We ran PET-OMat-S (machine-learned potential) on Cr2FeGa (F-43m, cubic) (remark: without LO-TO splitting) and found that its highest Γ-point phonon frequency is 278 cm-1. We ran DFT-r2SCAN on B2 ScRh (Pm-3m) and found that its a-axis lattice constant is 3.216 angstrom, its density is 7.382 g cm⁻³ and its mean nearest-neighbour (NN) spacing is 2.785 angstrom. Experiment gives it a = 3.204 Å (CsCl type). We ran DFT-HSE06 on Fe5Co6Pb (Immm, orthorhombic) and found that its calculated bandgap is 0.00 eV. We ran DFT-PBEsol on K4RuO4 (C2/m, monoclinic) (remark: doubtful: the gap is so narrow that the bands may be inverted) and found that its CBM effective mass is 4.26 mₑ. We ran HSE06+D3(BJ) on Ga4Te2SeS (R3m, rhombohedral) (remark: without LO-TO splitting) and found that its highest Γ-point phonon frequency is 315 cm-1. We ran DFT-r2SCAN on Mg3Zn5S6Te2 (P3m1, trigonal) and found that its Debye temperature ΘD from the average sound velocity is 302.4 K. When MnPt4Ni5 (P4/m, tetragonal) is calculated with SevenNet-0 (machine-learned potential), the elastic tensor component C44 is 91.85 GPa, the Poisson's ratio (Hill) is 0.352, the longitudinal acoustic velocity (polycrystalline average) is 4.410 km/s, the transverse sound velocity vt of the polycrystalline aggregate is 2.105 km/s and the Debye temperature ΘD from the average sound velocity is 300.0 K. We ran r2SCAN+rVV10 on Ba2SnGeO6 (P4/mmm, tetragonal) (on the lattice of Ba2SnPbO6) and found that its density of states N(E) averaged over approximately EF ± 0.2 eV is 0.243 states/eV per atom. We ran TASK on silver(I) telluride (Cmcm, orthorhombic) (remark: doubtful) and found that its CBM effective mass is 0.21 mₑ. In experiments on Ag2Te (β, Fm-3m), the electron mass is 0.11 m_e. We ran PBEsol+DMFT on WCo5 (Cmmm, orthorhombic) (on the lattice of MnCo5) and found that its maximum long-time d-shell magnetic moment in the paramagnetic phase is 0.347 μB, its max. d-shell μ_inst is 1.483 μB and its effective mass enhancement is 1.586. We ran SevenNet-0 (machine-learned potential) on La5LuAs6 (C2/m, monoclinic) and found that its average volume per atom is 28.3 Å^3/atom. We ran OFR2 on In2CAt2 (P-3m1, trigonal) and found that its density of states N(E) averaged over approximately EF ± 0.2 eV is 0.346 states/eV per atom.